Simulation summary

When Na2 S1 Se3 Sn1 Zn1 (Cm, no. 8) is calculated with PBEsol, the formation energy is -0.7 eV/atom.
We ran WC on hafnium titanium chloride (HfTiCl<sub>6</sub>) (Fm-3m, no. 225) (remark: doubtful: it includes the strain energy of another functional's geometry) and found that its formation energy is -1.6 eV/atom.
We ran PBEsol on C7 Ge1 Pb2 Si6 (R3m, no. 160) and found that its formation energy is 0.5 eV/atom.
We ran vdW-DF3-opt1 on the Mg-V-Ir compound Mg<sub>3</sub>VIr<sub>4</sub> (R-3m, no. 166) (remark: doubtful: it includes the strain energy of another functional's geometry) and found that its formation energy is -0.4 eV/atom.
We ran LAK on Ba4 Bi2 N2 Pb1 Sr1 (Cmmm, no. 65) (remark: doubtful: it includes the strain energy of another functional's geometry) and found that its formation energy is -0.7 eV/atom.
We ran LAK on barium cobalt gold nitride (Ba<sub>2</sub>CoAuN) (P4/mmm, no. 123) (remark: doubtful: it includes the strain energy of another functional's geometry) and found that its formation energy is -0.5 eV/atom.
When mercury lead tin telluride (HgPb<sub>2</sub>SnTe<sub>4</sub>) (P2/m, no. 10) is calculated with HSE06 (remark: doubtful: it includes the strain energy of another functional's geometry), the formation energy is -0.3 eV/atom.
We ran r2SCAN on I3 Sb1 Zn3 (Pm, no. 6) and found that its formation energy is -0.6 eV/atom.
We ran LDA on barium tin telluride (BaSn<sub>2</sub>Te<sub>3</sub>) (P-3m1, no. 164) (remark: doubtful: it includes the strain energy of another functional's geometry) and found that its formation energy is -0.7 eV/atom.
We ran PBEsol on the Sc-Pd-Ag compound Sc<sub>2</sub>Pd<sub>3</sub>Ag (P4mm, no. 99) and found that its formation energy is -0.7 eV/atom.
When Mg1 S2 Sn4 Te3 (I4/mmm, no. 139) is calculated with r2SCAN+SOC (remark: doubtful: it includes the strain energy of another functional's geometry), the formation energy is -0.4 eV/atom.
When the Pt-Mg-Al compound Pt<sub>4</sub>Mg<sub>3</sub>Al (I4/mmm, no. 139) is calculated with HSE06, the formation energy is -1.1 eV/atom.
When S3 Se3 Sn2 Ti1 (R3, no. 146) is calculated with r2SCAN+D3(BJ), the formation energy is -0.7 eV/atom.
When iron sulfide (FeS) (P6<sub>3</sub>/mmc, no. 194) is calculated with LDA, the formation energy is -0.6 eV/atom. Experimentally, FeS (phase not stated) has a formation enthalpy of -95.1 kJ/mol (298 K).
When the Zr-Ta-Sn compound ZrTa<sub>3</sub>Sn<sub>2</sub> (Fmm2, no. 42) is calculated with PET-OMAD-S (machine-learned potential), the formation energy is 0.0 eV/atom.
When Ti6TaAl5 (Cmmm) is calculated with r2SCAN, the formation energy is -0.4 eV/atom.
We ran r2SCAN on the Y-Co-In compound Y<sub>2</sub>Co<sub>2</sub>In (P4/mbm, no. 127) (remark: doubtful: it includes the strain energy of another functional's geometry) and found that its formation energy is -0.2 eV/atom.
We ran PET-OMat-S (machine-learned potential) on hafnium ruthenium germanide (HfRuGe) (Ima2, no. 46) and found that its formation energy is -0.7 eV/atom.
When Ba1 Bi1 Cu1 S2 Se1 (Cmcm, no. 63) is calculated with LDA (remark: doubtful: it includes the strain energy of another functional's geometry), the formation energy is -1.0 eV/atom.
We ran HSE06 on Fe2CrCSn (P4/mmm) (remark: doubtful: it includes the strain energy of another functional's geometry) and found that its formation energy is 0.3 eV/atom.
When thallium copper gold iodide (Tl<sub>2</sub>CuAuI<sub>6</sub>) (I4/mmm, no. 139) is calculated with r2SCAN, the formation energy is -0.5 eV/atom.
When strontium zinc bismuth hydride (SrZnBiH) (P3m1, no. 156) is calculated with HSE06 (remark: doubtful: it includes the strain energy of another functional's geometry), the formation energy is -0.6 eV/atom.
We ran PBEsol on Zn2Sn2HgTe5 (P1) and found that its formation energy is -0.2 eV/atom.
When lead cadmium sulfide (Pb<sub>3</sub>CdS<sub>4</sub>) (I4/mmm, no. 139) is calculated with MACE-MPA-0 (machine-learned potential), the formation energy is -0.5 eV/atom.